Calculated properties

- (2×1)-reconstructed Ge(100) with SH/H-capped dimers (one of each per dimer), every SH on the same side of the row, etch step (*Ge)2(*GeH)Ge(SH) + HCl(g) → (*Ge)2GeCl(SH) + *GeH2 (HCl breaking the Ge-Ge dimer bond), at a site where one Ge atom starts bonded to S at 2.26, Ge at 2.45, Ge at 2.46, Ge at 2.50 Å, 1.28 nm² cell: transition-state theory on HSE06-D3(BJ)//r2SCAN+rVV10 (remark: r2SCAN+rVV10 missed its lab check on barriers; a lower path may exist) log10 of the rate of passing over the activation barrier in s⁻¹ per available site, gas reactant at 1 Torr, 25 °C -16.0, log10 of the rate of passing over the activation barrier in s⁻¹ per available site, gas reactant at 1 Torr, 250 °C -7.9, log10 of the rate of passing over the activation barrier in s⁻¹ per available site, gas reactant at 1 Torr, 600 °C -3.4, log10 k_ads→TS (s⁻¹) at 25 °C, adsorbed state as reactant -11.4, log10 k_ads→TS (s⁻¹) at 250 °C, adsorbed state as reactant -1.0, log10 k_ads→TS (s⁻¹) at 600 °C, adsorbed state as reactant 4.5
- (101) face of α-cristobalite (SiO₂) bearing 4.9 single silanols (≡Si–OH) per square nanometre, reaction O-Y(C5H5)2* + H2O → O-Y(C5H5)(OH)* + CpH (co-reactant's ligand exchange; following O-H* + YCp3 → O-Y(C5H5)2* + CpH; the grafted Y is bonded to one O and one OH of the surface), 1.63 nm² cell: transition-state theory on HSE06-D3(BJ)//r2SCAN+rVV10 with a ωB97M-V cluster correction (remark: r2SCAN+rVV10 missed its lab check on barriers; the products lie above the transition state) log10 of the pseudo-first-order rate constant (s⁻¹) for reaction of a free site with the gas at 1 Torr and 300 °C 0.3, log10 of the pseudo-first-order rate constant (s⁻¹) for reaction of a free site with the gas at 1 Torr and 400 °C 0.6, log10 surface reaction rate constant (s⁻¹, from the adsorbed state, 100 °C) -3.8, log10 surface reaction rate constant (s⁻¹, from the adsorbed state, 200 °C) -0.6, log10 surface reaction rate constant (s⁻¹, from the adsorbed state, 300 °C) 1.5, log10 surface reaction rate constant (s⁻¹, from the adsorbed state, 400 °C) 2.9